PBE0-D3(BJ)//ωB97X-D3(BJ) predicts that the gas-phase ion-pair formation e⁻ + SnH(NH2)3 → SnH(NH2)2⁺ + NH2⁻ + e⁻ (remark: not checked against measurements) has a thermodynamic energy threshold E_thr at 0 K of 9.11 eV.

CCSD(T)//ωB97X-D3(BJ) predicts that Br⁻ formation from gaseous RuOBr₃ by electron-induced ion-pair dissociation, leaving RuOBr₂⁺ (remark: not checked against measurements; some of this molecule's thresholds have a large triples correction) has a thermodynamic energy threshold E_thr at 0 K of 7.94 eV.

CCSD(T)//ωB97X-D3(BJ) gives the gas-phase DEA channel Zr(OH) + e⁻ → Zr⁻ + OH (remark: not checked against measurements; an atom's spin-orbit lowering may be too small) a thermodynamic energy threshold E_thr at 0 K of 4.98 eV.

r2SCAN-D4//ωB97X-D3(BJ) gives dissociative ionization of gaseous CCl₂I into CCl₂ + I⁺ + 2 e⁻ by electron impact (remark: not checked against measurements) a thermodynamic energy threshold E_thr at 0 K of 12.21 eV.

ωB97M-V//ωB97X-D3(BJ) gives the gas-phase dissociative electron attachment e⁻ + Ir(allyl)(CO) → Ir(CO) + allyl⁻ (remark: not checked against measurements) a thermodynamic energy threshold E_thr at 0 K of 2.39 eV.

CCSD(T)//ωB97X-D3(BJ) gives the gas-phase dissociative electron attachment e⁻ + InCl2(NSi2H6) → InCl2⁻ + NSi2H6 (remark: not checked against measurements) a thermodynamic energy threshold E_thr at 0 K of 0.01 eV.

ωB97M-V//ωB97X-D3(BJ) gives the F-loss channel forming OsF⁻ in DEA to gaseous OsF₂ (remark: not checked against measurements) a thermodynamic energy threshold E_thr at 0 K of 3.56 eV.

ωB97M-V//ωB97X-D3(BJ) predicts that the gas-phase dissociative ionization e⁻ + BH2Et → BHEt + H⁺ + 2 e⁻ (remark: not checked against measurements) has a thermodynamic energy threshold E_thr at 0 K of 17.92 eV.

ωB97M-V//ωB97X-D3(BJ) predicts that the gas-phase dissociative electron attachment e⁻ + Ru(dmpd) → Ru⁻ + dmpd (dmpd: 2,4-dimethylpentadienyl) (remark: not checked against measurements; an atom's spin-orbit lowering may be too small) has a thermodynamic energy threshold E_thr at 0 K of 2.10 eV.

ωB97M-V//ωB97X-D3(BJ) predicts that the gas-phase ion-pair formation e⁻ + SeH(OMe) → Se(OMe)⁺ + H⁻ + e⁻ (remark: not checked against measurements) has a thermodynamic energy threshold E_thr at 0 K of 10.90 eV.

CCSD(T)//ωB97X-D3(BJ) gives the gas-phase ion-pair formation e⁻ + AlMe2 → AlMe⁺ + CH3⁻ + e⁻ (remark: not checked against measurements) a thermodynamic energy threshold E_thr at 0 K of 9.61 eV.

B2GP-PLYP-D3(BJ)//ωB97X-D3(BJ) predicts that Br⁻ formation from gaseous SiFBr by electron-induced ion-pair dissociation, leaving SiF⁺ (remark: not checked against measurements) has a thermodynamic energy threshold E_thr at 0 K of 7.97 eV.

ωB97M-V//ωB97X-D3(BJ) gives the gas-phase ion-pair formation e⁻ + Mo(cod)(CO)2 → Mo(CO)2⁻ + cod⁺ + e⁻ (cod: 1,5-cyclooctadiene) (remark: not checked against measurements) a thermodynamic energy threshold E_thr at 0 K of 10.30 eV.

B2GP-PLYP-D3(BJ)//ωB97X-D3(BJ) gives the gas-phase dissociative electron attachment e⁻ + GaMe2(StBu) → GaMe2⁻ + StBu (remark: not checked against measurements) a thermodynamic energy threshold E_thr at 0 K of 2.72 eV.

B2GP-PLYP-D3(BJ)//ωB97X-D3(BJ) gives dissociative ionization of gaseous SiH(SH) to SiH⁺ + SH + 2e⁻ by electron impact (remark: not checked against measurements) a thermodynamic energy threshold E_thr at 0 K of 11.62 eV.

CCSD(T)//ωB97X-D3(BJ) gives the gas-phase ion-pair formation e⁻ + Mo(NtBu) → Mo⁻ + NtBu⁺ (rearranged) + e⁻ (remark: not checked against measurements; some of this molecule's thresholds have a large triples correction; a ground state's spin is unsure; spin-contaminated) a thermodynamic energy threshold E_thr at 0 K of 9.20 eV.

B2GP-PLYP-D3(BJ)//ωB97X-D3(BJ) predicts that the gas-phase dissociative ionization e⁻ + NiCl2(cod) → NiCl(cod)⁺ + Cl + 2 e⁻ (cod: 1,5-cyclooctadiene) (remark: not checked against measurements; a ground state's spin is unsure) has a thermodynamic energy threshold E_thr at 0 K of 10.03 eV.

B2GP-PLYP-D3(BJ)//ωB97X-D3(BJ) predicts that H⁻ formation from gaseous RuH₂(PF₃)₄ by electron-induced ion-pair dissociation, leaving RuH(PF₃)₄⁺ (remark: not checked against measurements) has a thermodynamic energy threshold E_thr at 0 K of 9.96 eV.

ωB97M-V//ωB97X-D3(BJ) predicts that the O-loss channel forming FeCl⁻ in DEA to gaseous FeOCl (remark: not checked against measurements; unsure, as CCSD(T) disagrees; a ground state's spin is unsure) has a thermodynamic energy threshold E_thr at 0 K of 2.67 eV.

B2GP-PLYP-D3(BJ)//ωB97X-D3(BJ) predicts that the gas-phase ion-pair formation e⁻ + NiOI → NiO⁺ + I⁻ + e⁻ (remark: not checked against measurements) has a thermodynamic energy threshold E_thr at 0 K of 8.03 eV.

B2GP-PLYP-D3(BJ)//ωB97X-D3(BJ) gives O⁻ formation from gaseous MoO(OH) by electron-induced ion-pair dissociation, leaving Mo(OH)⁺ (remark: not checked against measurements) a thermodynamic energy threshold E_thr at 0 K of 12.93 eV.

ωB97M-V//ωB97X-D3(BJ) gives the gas-phase dissociative ionization e⁻ + As(NMe2)3 → As(NMe2)2 + NMe2⁺ + 2 e⁻ (remark: not checked against measurements; a ground state's spin is unsure; the ion is taken intact, though it has a lower isomer) a thermodynamic energy threshold E_thr at 0 K of 11.26 eV.

B2GP-PLYP-D3(BJ)//ωB97X-D3(BJ) gives the gas-phase ion-pair formation e⁻ + iPrOH → CH3CH(CH2)OH⁺ (rearranged) + H⁻ + e⁻ (parent molecule: isopropanol) (remark: not checked against measurements) a thermodynamic energy threshold E_thr at 0 K of 9.48 eV.

r2SCAN-D4//ωB97X-D3(BJ) gives the gas-phase ion-pair formation e⁻ + CF3COOH → CF3⁻ + HOCO⁺ + e⁻ (parent molecule: trifluoroacetic acid) (remark: not checked against measurements) a thermodynamic energy threshold E_thr at 0 K of 10.20 eV.

B2GP-PLYP-D3(BJ)//ωB97X-D3(BJ) gives the gas-phase ion-pair formation e⁻ + GeCl3(OSiMe3) → GeCl3⁻ + OSiMe3⁺ (rearranged) + e⁻ (remark: not checked against measurements) a thermodynamic energy threshold E_thr at 0 K of 6.65 eV.

B2GP-PLYP-D3(BJ)//ωB97X-D3(BJ) gives the gas-phase electron-impact dissociative ionization e + RhCl(OH) → Rh(OH)⁺ + Cl + 2e (remark: not checked against measurements; a ground state's spin is unsure) a thermodynamic energy threshold E_thr at 0 K of 11.85 eV.

r2SCAN-D4//ωB97X-D3(BJ) predicts that dissociative ionization of gaseous B(AsH₃) by electron impact yielding B⁺ + AsH₃ + 2 e⁻ (remark: not checked against measurements) has a thermodynamic energy threshold E_thr at 0 K of 9.24 eV.

B2GP-PLYP-D3(BJ)//ωB97X-D3(BJ) gives gas-phase dissociative electron capture by [SnCl₂(thf)] producing Cl⁻ and neutral [SnCl(thf)] (thf: tetrahydrofuran) (remark: not checked against measurements) a thermodynamic energy threshold E_thr at 0 K of 0.61 eV.

r2SCAN-D4//ωB97X-D3(BJ) predicts that the gas-phase dissociative ionization e⁻ + SiMe3(OH) → SiMe3 + OH⁺ + 2 e⁻ (remark: not checked against measurements) has a thermodynamic energy threshold E_thr at 0 K of 18.35 eV.

ωB97M-V//ωB97X-D3(BJ) predicts that the gas-phase dissociative ionization e⁻ + Ni(EtCp)H → Ni(EtCp)⁺ + H + 2 e⁻ (remark: not checked against measurements; a ground state's spin is unsure) has a thermodynamic energy threshold E_thr at 0 K of 9.50 eV.

r2SCAN-D4//ωB97X-D3(BJ) predicts that the gas-phase dissociative ionization e⁻ + GaHI2 → GaHI + I⁺ + 2 e⁻ (remark: not checked against measurements) has a thermodynamic energy threshold E_thr at 0 K of 13.38 eV.

ωB97M-V//ωB97X-D3(BJ) predicts that the gas-phase ion-pair formation e⁻ + IrF2Cl2 → IrFCl2⁺ + F⁻ + e⁻ (remark: not checked against measurements; a ground state's spin is unsure) has a thermodynamic energy threshold E_thr at 0 K of 9.85 eV.